{"compound": "TiN(111), with a full layer of O in the places of the next N, and H on one O in three, carrying the product of O-H* + CoCp(CO)2 → O-Co(CO)2* + CpH", "system": "H2 adsorbed, A = 0.93 nm² per cell", "method": "RPBE//r²SCAN+rVV10", "remark": "not checked against measurements; includes a rearrangement of the surface; the precursor's own reaction is doubtful", "molecular E_ads, negative for exothermic adsorption [eV]": -0.07}
{"compound": "pristine W(110)", "system": "tetrakis(dimethylamido)hafnium adsorbed on a full inhibitor layer of octylphosphonic acid (bound by OctPO3H2 → PC8H18O3* + ½ H2; 5.4 per nm²), less one molecule per cell,, A = 1.48 nm² per cell", "method": "optB88-vdW//r²SCAN+rVV10", "remark": "not checked against measurements; the reference layer relaxed to a lower form", "molecular E_ads, negative for exothermic adsorption [eV]": -0.74}
{"compound": "amorphous HfO2 film surface with an areal OH density of 6.7/nm²", "system": "HfCl4 adsorbed on a full inhibitor layer of trichloro(propyl)silane (bound by Si(nPr)Cl3 + H* → SiC3H7Cl2* + HCl; 2.5 per nm²), less one molecule per cell,, A = 1.19 nm² per cell", "method": "HSE06-D3(BJ)//r²SCAN+rVV10", "remark": "not checked against measurements; one patch of a glass that a learned potential made", "molecular E_ads, negative for exothermic adsorption [eV]": -2.14}
{"compound": "amorphous SiO2 with 4.1 OH per nm²", "system": "H2 adsorbed on a full inhibitor layer of CF3COOH (bound by CF3COOH + OH* → C2O2F3* + H2O; 3.4 per nm²), 1.45 nm² cell", "method": "ωB97M-V//r²SCAN+rVV10", "remark": "r2SCAN+rVV10 missed its lab check on layers' densities and losses; one patch of a glass that a learned potential made; the slab has a lower form", "molecular E_ads, negative for exothermic adsorption [eV]": -0.12}